Calculated properties

According to r2SCAN meta-GGA, crystalline NbZrN₂ on an amorphous ZrO₂ substrate, with 4.5 interfacial O atoms per nm² (remark: a learned potential made the glass) has a metal work function after separation from the dielectric of 5.770 eV.
At the r2SCAN+rVV10 with HSE06 band edges level, CoPt (100)/La₃TaO₇ (001) (remark: this method failed a lab check: a barrier's change between two metals on one substrate) shows a barrier height ΦBn of 1.80 eV and a barrier height ΦBp of 3.13 eV.
At the r2SCAN+rVV10 with HSE06 band edges level, 1L-PdSe₂ contacted by Pt (111) (remark: the sheet didn't stay whole; this method failed a lab check: a barrier's change between two contacts, against spectra) shows a barrier height ΦBn of 1.029 eV and a barrier height ΦBp of 1.216 eV.
According to r2SCAN+rVV10 with HSE06 band edges, P42/mnm TiO2(100) on P-421m AgYTe2(100) has a band offset VBM(film) − VBM(substrate) of -2.86 eV and a band offset CBM(film) − CBM(substrate) of -0.92 eV.
According to HSE06 hybrid DFT, NiGe(010)/Ge(001), F interstitial at the interface (1.55×10¹⁴ per cm²) (remark: another sort of site lies lower; a coarse k-mesh; a lone dopant may differ; an idealized interface; the same calculation in r2SCAN failed its lab check) has an electron barrier change due to interface doping, ΦBn(doped) − ΦBn(clean) of -0.16 eV.
At the r2SCAN+rVV10 with HSE06 band edges level, HfTe₂ (0001)/cubic GeTe (110) (remark: this method failed a lab check: a barrier's change between two metals on one substrate) shows a barrier height ΦBn of 0.32 eV and a barrier height ΦBp of -0.04 eV.
According to r2SCAN meta-GGA, the interface between YIn and BAs (001) has a specific interfacial energy of -0.76 J m⁻².
At the r2SCAN+rVV10 with HSE06 band edges level, PtTe (0001)/HgCdTe₂ (001) [zincblende (100)] (remark: this method failed a lab check: a barrier's change between two metals on one substrate) shows a barrier height ΦBn of 0.11 eV and a barrier height ΦBp of 0.32 eV.
At the r2SCAN+rVV10 level, Fddd Ag2SO4(011) on Pm-3m BaSnO3(110) shows a work of separation (WoS) of 1.40 J m⁻², a minimum distance across the interface d_min of 2.30 Å and an interface dipole potential of -0.33 eV.
According to r2SCAN+rVV10, Au (111) bonded to MoB (110) has an interfacial cleavage energy of 2.77 J m⁻² and an interfacial separation of 1.85 Å.
At the r2SCAN+rVV10 with HSE06 band edges level, the Bi₂O₂Se (103)/AlGaAs₂ (100) [zincblende (110)] heterointerface shows a band offset VBM(film) − VBM(substrate) of -0.68 eV.
At the r2SCAN+rVV10 level, ZrW₂ (111)/MgF₂ (101) shows a minimum distance across the interface d_min of 2.15 Å and an interface dipole potential of 0.12 eV.